## tetragonal TiCdLiNaO<sub>4</sub> (space group I-4, tetragonal)
DD-r²SCANH results
theoretical bandgap energy: 5.88 eV

## orthorhombic Cu<sub>2</sub>Na<sub>4</sub>PSb (space group Amm2, orthorhombic)
r²SCAN results
average volume per atom: 21.9 Å^3/atom

## rhombohedral Bi<sub>3</sub>Al<sub>3</sub>KCs<sub>2</sub>H<sub>3</sub> (space group R3, rhombohedral)
r²SCAN+D3(BJ) results
E<sub>f</sub>: -0.37 eV/atom

## tetragonal NbZrAs (space group I4/mmm, tetragonal)
PET-OMAD-S (machine-learned potential) results
remark: without LO-TO splitting
highest-frequency Γ mode without LO–TO splitting: 253 1/cm

## MgAt2 (space group P42/nmc)
HSE06+D3 results
lattice constant a: 4.432 Å
unit-cell parameter c: 13.67 Å
ρ<sub>calc</sub>: 5.497 g/cm3
mean NN distance: 2.834 Å
average distance between Mg and its 4 nearest neighbours: 2.834 Å

## hexagonal GaZn<sub>2</sub>Rh (space group P6<sub>3</sub>/mmc, hexagonal)
PBEsol results
theoretical bandgap energy: 0.00 eV

## tetragonal TiFe<sub>4</sub>Si<sub>3</sub> (space group P4/mmm, tetragonal)
RPA@r²SCAN results
E<sub>f</sub>: -0.46 eV/atom

## tetragonal Zr<sub>2</sub>LaBaO<sub>5</sub> (space group P4/mmm, tetragonal)
r²SCAN results
E<sub>f</sub>: -3.27 eV/atom